Calculated properties

At the r2SCAN meta-GGA level, V3Zn3N in Fd-3m shows an unscreened Drude plasma energy of 1.99 eV, a lowest plasmon energy of 16.00 eV, a solar absorptance α_s (opaque) of 43 %, a T_lum (film thickness 10 nm) of 24 % and a ⟨ε_2^inter⟩ (800–2500 nm) of 43.

At the r2SCAN meta-GGA level, Sc2Co3Si in R-3m shows an unscreened Drude plasma energy of 3.60 eV, a smallest principal Drude plasma energy ħω_p of 3.03 eV, a lowest plasmon energy of 16.51 eV, a quasi-static Q_LSPR (−ε_1/ε_2) at 633 nm of 0.28, a solar absorptance α_s (opaque) of 40 % and a T_lum (film thickness 10 nm) of 26 %.

At the r2SCAN meta-GGA level, LaAu3Ga7 in R-3c shows an unscreened Drude plasma energy of 3.43 eV, a smallest principal Drude plasma energy ħω_p of 2.14 eV, a lowest plasmon energy of 14.10 eV, a quasi-static Q_LSPR (−ε_1/ε_2) at 633 nm of 0.21, a solar absorptance α_s (opaque) of 34 % and a T_lum (film thickness 10 nm) of 14 %.

According to r2SCAN+rVV10, Ba2LaIn2Bi4 in C2/m has an unscreened Drude plasma energy of 2.23 eV, a smallest principal Drude plasma energy ħω_p of 1.34 eV, a lowest plasmon energy of 10.73 eV, a solar absorptance α_s (opaque) of 57 %, a T_lum (film thickness 10 nm) of 26 % and a width of the photon-energy range with hyperbolic dispersion of 0.00 eV.

According to r2SCAN meta-GGA, Ti2CO in I41/amd has an unscreened Drude plasma energy of 5.73 eV, a smallest principal Drude plasma energy ħω_p of 2.69 eV, a lowest plasmon energy of 7.39 eV, a quasi-static Q_LSPR (−ε_1/ε_2) at 633 nm of 0.62, a solar absorptance α_s (opaque) of 38 % and a T_lum (film thickness 10 nm) of 49 %.

At the r2SCAN meta-GGA level, HfZn11Al in C2/m shows an unscreened Drude plasma energy of 5.04 eV, a smallest principal Drude plasma energy ħω_p of 4.76 eV, a lowest plasmon energy of 13.39 eV, a solar absorptance α_s (opaque) of 36 %, a T_lum (film thickness 10 nm) of 9 % and a width of the photon-energy range with hyperbolic dispersion of 0.00 eV.

According to r2SCAN meta-GGA, Pd2Zn in P-3m1 has an unscreened Drude plasma energy of 4.65 eV, a smallest principal Drude plasma energy ħω_p of 4.47 eV, a quasi-static Q_LSPR (−ε_1/ε_2) at 633 nm of 0.33, a solar absorptance α_s (opaque) of 37 %, a T_lum (film thickness 10 nm) of 26 % and a width of the photon-energy range with hyperbolic dispersion of 0.00 eV.

According to r2SCAN meta-GGA, CaIr2Al10 in Cmcm has an unscreened Drude plasma energy of 2.62 eV, a smallest principal Drude plasma energy ħω_p of 2.41 eV, a lowest plasmon energy of 17.09 eV, a solar absorptance α_s (opaque) of 40 %, a T_lum (film thickness 10 nm) of 12 % and a width of the photon-energy range with hyperbolic dispersion of 0.00 eV.

At the r2SCAN meta-GGA level, PtCu6Au in P4/mmm shows an unscreened Drude plasma energy of 6.33 eV, a smallest principal Drude plasma energy ħω_p of 6.27 eV, a quasi-static Q_LSPR (−ε_1/ε_2) at 633 nm of 0.84, a solar absorptance α_s (opaque) of 28 %, a T_lum (film thickness 10 nm) of 29 % and a width of the photon-energy range with hyperbolic dispersion of 0.00 eV.

According to r2SCAN meta-GGA, Rh2InSn in I4/mmm has an unscreened Drude plasma energy of 5.62 eV, a smallest principal Drude plasma energy ħω_p of 4.65 eV, a lowest plasmon energy of 15.97 eV, a solar absorptance α_s (opaque) of 43 %, a T_lum (film thickness 10 nm) of 27 % and a width of the photon-energy range with hyperbolic dispersion of 0.00 eV.

At the r2SCAN meta-GGA level, ScCoPdIn in F-43m shows an unscreened Drude plasma energy of 4.03 eV, a lowest plasmon energy of 13.00 eV, a solar absorptance α_s (opaque) of 45 %, a T_lum (film thickness 10 nm) of 31 % and a ⟨ε_2^inter⟩ (800–2500 nm) of 30.

At the r2SCAN meta-GGA level, Co5Rh in Cmmm shows an unscreened Drude plasma energy of 6.72 eV, a smallest principal Drude plasma energy ħω_p of 6.64 eV, a quasi-static Q_LSPR (−ε_1/ε_2) at 633 nm of 0.30, a solar absorptance α_s (opaque) of 30 %, a T_lum (film thickness 10 nm) of 18 % and a width of the photon-energy range with hyperbolic dispersion of 0.00 eV.

At the r2SCAN meta-GGA level, Hf2ZrCu in P4/mmm shows an unscreened Drude plasma energy of 3.20 eV, a smallest principal Drude plasma energy ħω_p of 2.37 eV, a lowest plasmon energy of 16.78 eV, a quasi-static Q_LSPR (−ε_1/ε_2) at 633 nm of 0.18, a solar absorptance α_s (opaque) of 38 % and a T_lum (film thickness 10 nm) of 23 %.

According to r2SCAN+rVV10, SrCdBi2 in I4/mmm has an unscreened Drude plasma energy of 4.30 eV, a smallest principal Drude plasma energy ħω_p of 0.85 eV, a lowest plasmon energy of 11.96 eV, a solar absorptance α_s (opaque) of 49 %, a T_lum (film thickness 10 nm) of 25 % and a width of the photon-energy range with hyperbolic dispersion of 1.02 eV.

According to r2SCAN meta-GGA, Ac4RhIr2 in C2/m has an unscreened Drude plasma energy of 3.62 eV, a smallest principal Drude plasma energy ħω_p of 3.28 eV, a lowest plasmon energy of 11.62 eV, a solar absorptance α_s (opaque) of 50 %, a T_lum (film thickness 10 nm) of 27 % and a width of the photon-energy range with hyperbolic dispersion of 0.00 eV.

At the r2SCAN meta-GGA level, Pt7AuBi2Sb2 in I4/mmm shows an unscreened Drude plasma energy of 4.49 eV, a smallest principal Drude plasma energy ħω_p of 2.56 eV, a lowest plasmon energy of 13.60 eV, a quasi-static Q_LSPR (−ε_1/ε_2) at 633 nm of 0.70, a solar absorptance α_s (opaque) of 31 % and a T_lum (film thickness 10 nm) of 26 %.